Simulation summary

With r2SCAN meta-GGA, we obtain for Lu6WO12 (lutetium tungsten oxide) (space group #148) a magnetization M of 0.00 Bohr magnetons per atom.